Compound, System, Functional, Remark, Result
substitutional Mg at the Ir site 0.8 Å below the Si-terminated IrSi(011) surface, "c > a > b cell setting, Mg does not stay on the site when relaxed", rev-vdW-DF2, this method missed its lab check on pure metals, "substitution energy (Mg taken from solid Mg, Ir returned to solid Ir) 0.01 eV; segregation energy (from the like site 3.5 Å deep, negative if this site is favored) -0.49 eV"
one arsenic atom substituting for silicon in the uppermost plane of the silicon-terminated (112) face of tetragonal MoSi2, -, BEEF-vdW on rescaled rev-vdW-DF2 geometries, the same calculation in rev-vdW-DF2 missed its lab check on pure metals, "substitution energy (As taken from gaseous AsH3 minus 3/2 H2, Si returned to solid Si) -1.27 eV; segregation energy (from the like site 4.4 Å deep, negative if this site is favored) -1.28 eV"
Cl substituting for one Si atom at a depth of 2.5 Å in Si-terminated tetragonal WSi2(112), -, BEEF-vdW on rescaled rev-vdW-DF2 geometries, "the same calculation in rev-vdW-DF2 missed its lab check on pure metals; metastable, as a structure with a displaced host atom lies over 1 eV lower", "substitution energy (Cl taken from gaseous HCl minus ½ H2, Si returned to solid Si) 4.20 eV; segregation energy (from the like site 4.4 Å deep, negative if this site is favored) -0.07 eV"
I in place of one Rh atom in the top plane of the stepped Rh(211) surface, I relaxes off the site, rev-vdW-DF2, this method missed its lab check on pure metals, "substitution energy (I taken from gaseous HI minus ½ H2, Rh returned to solid Rh) -2.16 eV; segregation energy (from the like site 4.5 Å deep, negative if this site is favored) -4.51 eV"
"Hf_Al in Al3Ti(110) (Al termination, depth 5.4 Å)", -, BEEF-vdW on rescaled rev-vdW-DF2 geometries, the same calculation in rev-vdW-DF2 missed its lab check on pure metals, "substitution energy (Hf taken from solid Hf, Al returned to solid Al) 1.18 eV"
Ga in place of one Al atom in the top plane of the Al/Rh-terminated RhAl(110) surface, -, BEEF-vdW on rescaled rev-vdW-DF2 geometries, the same calculation in rev-vdW-DF2 missed its lab check on pure metals, "substitution energy (Ga taken from gaseous GaH3 minus 3/2 H2, Al returned to solid Al) -1.12 eV; segregation energy (from the like site 4.3 Å deep, negative if this site is favored) -0.61 eV"
"Zn_Al in Al3Ta(110) (Al termination, depth 5.3 Å)", -, r²SCAN+rVV10 on rescaled rev-vdW-DF2 geometries, the same calculation in rev-vdW-DF2 missed its lab check on pure metals, "substitution energy (Zn taken from solid Zn, Al returned to solid Al) 0.46 eV"
O in place of one Si atom 5.6 Å below the Si-terminated ZrSi2(021) surface, axes c < a < b, BEEF-vdW on rescaled rev-vdW-DF2 geometries, the same calculation in rev-vdW-DF2 missed its lab check on pure metals, "substitution energy (O taken from gaseous H2O minus H2, Si returned to solid Si) 1.38 eV"
Mn in place of one Ru atom in the top plane of the Ru(0001) surface, -, BEEF-vdW on rescaled rev-vdW-DF2 geometries, the same calculation in rev-vdW-DF2 missed its lab check on pure metals, "substitution energy (Mn taken from a free Mn atom, Ru returned to solid Ru) -3.60 eV; segregation energy (from the like site 4.2 Å deep, negative if this site is favored) -0.31 eV"
P substituting for one Al atom in the top layer of Al/Co-terminated CoAl(110), -, BEEF-vdW on rescaled rev-vdW-DF2 geometries, the same calculation in rev-vdW-DF2 missed its lab check on pure metals, "substitution energy (P taken from gaseous PH3 minus 3/2 H2, Al returned to solid Al) -0.62 eV; segregation energy (from the like site 4.1 Å deep, negative if this site is favored) -1.06 eV"
substitutional W at the Mo site 1.5 Å below the Si-terminated Mo3Si(110) surface, -, rev-vdW-DF2, this method missed its lab check on pure metals, "substitution energy (W taken from solid W, Mo returned to solid Mo) 0.31 eV; segregation energy (from the like site 4.1 Å deep, negative if this site is favored) -0.04 eV"
In in place of one Si atom in the top plane of the Si-terminated MnP-type RhSi(011) surface, "shortest axis b, longest axis c", r²SCAN+rVV10 on rescaled rev-vdW-DF2 geometries, the same calculation in rev-vdW-DF2 missed its lab check on pure metals, "substitution energy (In taken from gaseous InH3 minus 3/2 H2, Si returned to solid Si) -1.57 eV; segregation energy (from the like site 4.2 Å deep, negative if this site is favored) -1.63 eV"